Calculations on a Mn substitutional on Ga complexed with a Sc substitutional on Ga in GaN (gallium nitride) (charge +2, spin 1, about Cs symmetry, nucleus: Mn with 4 N at 1.78 to 1.81 Å, part of the defect and with the most spin) with HSE06 (remark: not checked against measurements) yield an e²Qq/h (⁵⁵Mn) of 7.32 MHz and a quadrupole asymmetry parameter of 0.23.

Calculations on an O vacancy near the interface of amorphous La2O3 on amorphous HfO2 (0.5 Å into the amorphous La2O3 from interface 1, at a site bonded to 1 Hf + 3 La, Fermi level at the VBM of amorphous La2O3, against O2 molecules) with r2SCAN (remark: one site in one model; a lower structure may be missing; not checked against measurements) yield an E_form(q = +2) of 0.98 eV.

With HSE06, we obtain for an Ir substitutional on Al in α-alumina (space group R-3c) (charge +3, spin 3/2, about C3 symmetry, nucleus: O with 4 Al at 1.84 to 2.03 Å, 3.49 Å from the atom with the most spin, mean of 3 alike) a site-projected net spin of p character (PAW sphere) of 0.019 electrons.

With r2SCAN, we obtain for the V_Si–Br complex in orthorhombic TiSi2 (titanium disilicide) (space group Cmcm) (most favorable of the nonequivalent Si sites, Br surrounded by 4 Ti and 8 Si atoms) (remark: rough, from a coarse k-mesh) a trace of the relaxation volume tensor of 11.8 Å3.

With HSE06 ΔSCF on r2SCAN+rVV10 geometries, we obtain for a surface O atom (bonded to 2 Ga, and to Si of the adsorbate; 0.1 Å above the adsorbate-free surface's top heavy atom; O-Ga 1.87 to 2.11 Å, O-adsorbate Si 1.64 Å) beside reacted SiH(NMe2)3 (split into C4H12N2Si (on Ga and O), H (on Ga) and C2H6N (on Ga)) on bare (010) β-Ga2O3 (0.73 nm⁻² coverage) (remark: its lab check passed, but had no case like this; the surface is metastable, as it has a lower form; other products may be lower) a binding energy Eb of the oxygen 1s level with respect to the vacuum level of the surface without adsorbates (calibrated to one measured line) of 537.73 eV and an O 1s binding energy shift relative to the substrate peak of 1.44 eV.

Calculations on the reaction Al(C2H5)3* → Al(C2H5)2* + C2H5* on Al/Rh-terminated RhAl(110) precovered with 9.9 F per nm² (1.01 nm² cell) with harmonic transition-state theory on rev-vdW-DF2 (remark: this method missed its lab check on clean surfaces' barriers; the layer has a lower arrangement that the search missed; the surface itself rearranges; counts from the reactant's rearranged layer; the top may be too high, as its layer is in a higher form than the reactant's; the search may have missed a lower arrangement of the layer; may include a further rebuilding of the surface; any barrier to entering the layer is left out; may be too fast, as any rise to the separated fragments isn't counted) yield a base-10 logarithm of the reaction probability per incident gas molecule at 300 °C, if not blocked by the layer of 0.0.

Calculations on the elementary step CH3CH(CH2)CH3* → CH3C(CH2)CH3* + H* on D0₂₃-type ZrAl3(110) with Al termination with optB88-vdW//rev-vdW-DF2 (remark: the same calculation in rev-vdW-DF2 missed its lab check) yield an energy barrier for the surface reaction from the adsorbed initial state of 0.98 eV.

With ωB97M-V/SMD//B3LYP-D4, we obtain for the aqueous cleavage of the Si-F bond of Si(OSiH3)3-F (a cluster model of fluorinated SiO2) by OH⁻ (3 additional explicit water molecules, 1 M etchant, associative mechanism) (remark: this method missed its lab check; no saddle was found, so a constrained structure stands in for it) a ΔE_elec of TS1 (Si-O formation) vs. separated reactants of -42.1 kJ mol⁻¹.

With r2SCAN+rVV10, we obtain for the etch step (*Ge)2(*GeH)Si(OH) + HCl(g) → (*Ge)(*GeH)SiCl(OH) + *GeH (HCl breaking the Si-Ge back bond) on dimer-reconstructed (100) face of Si0.5Ge0.5 with OH bound to each dimer's silicon atom and H to its germanium partner, alternating sides along the row (1.22 nm² slab cell, reaction at the Si with starting bonds of 1.66 Å to O and 2.38, 2.39 and 2.46 Å to Ge, of which the 2.39 Å one is cleaved) (remark: not checked against measurements; one random arrangement of the alloy) a reactant adsorption energy (negative if bound) of -0.50 eV and an energy of reaction (infinitely separated reactants to product) of -0.48 eV.

Calculations on a Si atom (bonded to 3 H and Si; one of 2 alike) of intact adsorbed Si2H6 on a-HfO2 with F coverage of 6.7 nm⁻² (0.84 nm⁻² coverage) with r2SCAN on r2SCAN+rVV10 geometries (remark: one small patch, and a learned potential made the glass; the surface is metastable, as it has a lower form) yield a Q_Bader of Si (ground state) of 1.94 e, a Bader charge on Si in the core-hole state, including the charge of the hole of 0.86 e, an adsorbate Bader electron gain in the core-hole state (overstates charge transfer) of 0.12 and a range of initial-state Si 2p3/2 core-level shifts among like atoms (max − min) of 0.06 eV.

Calculations on an O atom (bonded to 2 In and 2 Zn; 3.78 Å from the defect) at interstitial H (charge -1; as a hydroxyl; nearest metals Zn at 2.2 Å, In at 2.5 Å, Zn at 2.5 Å, Zn at 2.6 Å and Zn at 2.7 Å) in amorphous In-Zn-O with In:Zn = 1:2 with HSE06 on r2SCAN geometries (remark: such values missed their lab check; a learned potential made the glass; it may ionize in a larger cell; metals trap two of the electrons, and in HSE06 such forms are almost never as stable as charge +1; includes a lasting rearrangement of the glass; the sign means little, as η is near 1) yield a ¹⁷O quadrupole coupling constant (C_Q) of -2.16 MHz.

Calculations on cubic Ag (silver) (space group Fm-3m) (tensile loading in the [211] direction, uniaxial stress state) with r2SCAN yield a volume strain εV in tension at ε = 1% of 0.2 %, a volume strain εV in tension at ε = 2.5% of 0.7 %, a volume strain εV in tension at ε = 5% of 1.5 % and a volume strain εV in tension at ε = 7.5% of 2.4 %.

With DD-r2SCAN, we obtain for Au on a lattice site complexed with a C interstitial defect in Si (silicon) (total magnetic moment 1 μB for q = 0 and 0 μB for q = -1) (remark: the spin is unsure; the same atoms are lower as another defect; may be a broken-symmetry spin state; such values missed their lab check) a vertical emission energy for radiative capture of an electron by the defect in charge state 0 of 0.51 eV, a vertical photoionization energy for electron emission from charge state -1 of 0.67 eV, a vertical emission energy for radiative capture of a hole by the defect in charge state -1 of 0.47 eV and a Franck-Condon photoionization energy for hole release from charge 0 of 0.64 eV.

With LDA, we obtain for a bilayer of GaSe-type GaInS2 (S-In-Ga-S from the bottom) on SnS2 sliding from AbC AbbA to AbC BccB stacking (anion positions in capital letters, lowest plane first, strained to remove the lattice mismatch) (remark: not checked against measurements) a peak interlayer shear stress (out of AbC BccB stacking) of 352 MPa.

With rev-vdW-DF2, we obtain for Mo(C6H6)2* → Mo(C6H6)* + C6H6* on NH-precovered Mo(110) (9.1 NH/nm²) (slab area 1.75 × 10⁻¹⁴ cm² per cell) (remark: the layer has a lower arrangement that the search missed; the barrier may be too high, as the path starts above the reactants' lowest state; the saddle has no imaginary mode on a rigid slab; DFT didn't follow the whole path) a molybdenum-carbon distance in the activated complex (bond being broken) of 2.33 Å, a total net Bader charge of the adsorbed species in the TS geometry of -0.98 e and a ΔZPE‡ (forward) of -0.02 eV.

Calculations on one Xe atom in standard-density a-SiO2 network prepared by the bond-switch technique (min.-energy site, 1 cell, d(center–nearest atom) = 3.22 Å in pristine glass, min. contact d(Xe···O) = 3.30 Å) with r2SCAN+rVV10 (remark: not checked against measurements; the glass is a bond-switching model) yield an energy of solution from the gas phase (negative if energetically favourable) of -0.25 eV and a zero-point vibrational energy (ZPVE) correction to the solution energy of 0.01 eV.

Calculations on an O atom (bonded to 2 In and 2 Ga; to 1 In and 2 Ga without the defect; 3.89 Å from the defect) at interstitial H (charge +1; as a hydroxyl; nearest metals Ga at 2.5 Å, In at 2.5 Å, Ga at 2.7 Å, In at 2.7 Å and Ga at 3.0 Å) in amorphous In-Ga-O with In:Ga = 3:1 with r2SCAN (remark: such values missed their lab check; a learned potential made the glass; includes a lasting rearrangement of the glass) yield a ¹⁷O quadrupole coupling constant (C_Q) of -1.94 MHz and a η (EFG) of 0.34.

Calculations on aqueous Si-Ge scission with HF2⁻ as the etching species (SiH2(GeH3)-GeH3 cluster for SiGe) (4 additional explicit water molecules, 1 M etchant, associative mechanism) with r2SCAN-D4/SMD//B3LYP-D4 (remark: this method missed its lab check; the change with temperature is unreliable; ωB97M-V's barriers for Ge and SiGe are far above those from measured etch rates) yield a lg(k/s⁻¹) per bond from Eyring theory at 80 °C and c(etchant) = 1 mol/L of -0.8.

With CCSD(T)//ωB97X-D3(BJ), we obtain for the gas-phase dissociation TeMe(OSiMe3) → TeMe + OSiMe3 (remark: not checked against measurements) a bond strength (BDE, 0 K) of 2.87 eV.

Calculations on the etch step (*Ge)SiHF2 + HF(g) + H2O(g) → *GeH + H2O(g) + SiHF3(g) (HF breaking the last Si-Ge back bond, with H2O as the proton's relay) on Ge(111), with one H on each top Ge atom (1.25 nm² cell) with HSE06-D3(BJ)//r2SCAN+rVV10 (remark: not checked against measurements) yield an E_coads (both molecules before reaction, negative when bound) of -0.70 eV.

With ωB97M-V/SMD//B3LYP-D4, we obtain for TS2 for Sn–O bond cleavage in Sn(OH)-OSnOH (SnO cluster model) by aqueous HF2⁻ (3 further explicit waters, etchant at 1 mol/L, a path on which the metal first binds the new group; at this point: Sn-F forms and Sn-O breaks) a Wiberg bond index of the Sn–O bond to the leaving group of 0.49, a charge of the central Sn in Knizia's intrinsic atomic orbital scheme of 1.15 e, a partial charge on the leaving oxygen from intrinsic atomic orbital analysis of -0.89 e and a forming-bond Sn–F Wiberg index of 0.08.

With TASK, we obtain for interstitial O defect near the a-Al2O3/β-Ga2O3 interface with (-201) orientation (0.7 Å into the β-Ga2O3 from interface 1, bonded to 3 Ga at charge +1, bonded to 3 Ga at charge -2) (remark: one site in one model; the defect moves or rebonds away from this site; not converged with the cell's size; its depth differs with its charge; the same calculation in HSE06 missed its lab check) a thermodynamic transition level ε(0/-2) relative to the β-Ga2O3 VBM of 2.36 eV.

With r2SCAN+rVV10, we obtain for rock salt Al0.67Sc0.33N with As on 8.33% of the anion sites (zero external stress, random alloy modelled by one Al32Sc16N44As4 SQS) a V per cation of 20.59 Å3.

Calculations on the reaction Co(tmeda)Cl2* → Co(CH3N(CH3)CH2CHN(CH3)CH3)Cl2* + H* on Co(0001) (tmeda: tetramethylethylenediamine) with harmonic transition-state theory on optB88-vdW//rev-vdW-DF2 (remark: the same calculation in rev-vdW-DF2 missed its lab check on barriers; a bond is so stretched that an adsorbate may be little more than its pieces; the barrier may be far too high, as the path may not begin at the reactant's lowest pose; it probably has a faster way to split; further bonds break past the saddle) yield a lg(k_fwd/s⁻¹) at 200 °C of -15.4, a lg(k_fwd/s⁻¹) at 300 °C of -10.6 and a lg(k_fwd/s⁻¹) at 400 °C of -7.3.